Calculated properties

Na$_{2}$PtH$_{3}$ (space group P4$_{2}$/mmc, #131) by linear response in PBEsol -> electron-phonon coupling parameter λ$_{el}$-ph 0.34
InTiNbN4 (space group Cmc21) by HSE06 -> calculated energy gap 1.1 eV
Li$_{2}$BaMg$_{2}$Si$_{2}$ (space group R$\bar{3}$m, #166), temperature: 300, doping: 20 by a constant relaxation time in r2SCAN with spin-orbit coupling -> n-type Seebeck coefficient S (CRTA, n = 10²⁰ cm⁻³, T = 300 K) -50 μV/K, thermopower at room temperature for hole doping of 10²⁰ cm⁻³ within the constant scattering time approximation 23 μV/K
YSc$_{2}$Te$_{3}$ (space group P6$_{3}$/mmc, #194) by r2SCAN -> density ρ 5.81 g cm⁻³, E$_{hull}$ (compound itself excluded from the hull) 34 meV atom⁻¹, atomisation energy per atom 4.54 eV atom⁻¹, total DOS at the Fermi energy 0.69 per eV per atom
NaTlO (space group P2$_{1}$/m, #11), start: HSE06 by G0W0@HSE06 (with r2SCAN's spin-orbit coupling added) -> min. E$_{g}$^dir (G0W0+SOC, HSE06 start) 3.18 eV, minimum direct gap minus fundamental gap (G0W0 on HSE06, with spin-orbit coupling) 0.81 eV
RhOF (space group Pmn2$_{1}$, #31) by r2SCAN -> calculated energy gap 0.7 eV
aluminum thiophosphate (space group Cmcm, #63) by optB86b-vdW -> density ρ 2.30 g cm⁻³
MoAlB$_{3}$ (space group Cmcm, #63) by r2SCAN -> volume per atom 9 Å^3/atom
magnesium tungstate (space group P$\bar{1}$, #2) by r2SCAN -> ΔE$_{f}$ -2.6 eV atom⁻¹; vs experiment: MgWO4 (P2/c): formation enthalpy = -345.2 kcal/mol (298 K)
TcSb (space group P63/mmc) by r2SCAN, quasi-harmonic to first order -> direction-averaged linear expansion coefficient α$_{L}$(300 K) computed with the r2SCAN functional 7.8 ppm/°C, mean linear CTE (300–1000 K, r2SCAN) 8.2 ppm/°C, thermodynamic Gruneisen parameter γ$_{th}$ at room temperature from the r2SCAN meta-GGA 1.79
SrSn$_{3}$ (space group R3m, #160) by r2SCAN -> density ρ 6.26 g cm⁻³, atomisation energy per atom 3.29 eV atom⁻¹, total DOS at the Fermi energy 0.16 per eV per atom
ThTe$_{2}$Br$_{2}$ (space group P$\bar{1}$, #2), gap: HSE06, wavelength: 589, thickness: 500 by r2SCAN with independent particles and HSE06's gap -> ion-clamped dielectric constant within the independent-particle approximation (IPA) 6.16